| Compound | Symmetry | System | Functional | Result |
|---|---|---|---|---|
| Cu3Al4 | #12 | neutral Al antisite on the Cu site (next to 7 Al and 5 Cu), cell size N_atoms = 35 | r²SCAN | electronic density of states near the Fermi level (within about 0.4 eV) 0.325 states/eV per atom |
| (0001) ilmenite-type magnesium metastannate surface | #148 | slab thickness = 14.3 Å | MACE-MPA-0 (machine-learned potential) | surface energy γ 1.0 J m-2 |
| ordered PbS0.5Se0.5 | #31 | - | PBEsol | G_H 27.34 GPa; polycrystalline Young's modulus (Hill) 70.03 GPa; ν (Hill average) 0.281; v_L (polycrystal) 3.332 km s⁻¹; polycrystalline transverse sound velocity 1.839 km s⁻¹; elastic Debye temperature θ_D 203.4 K |
| Cd4Se2STe | #6 | - | LDA | highest Γ-point phonon frequency of the simulation cell 269.9 cm^-1 |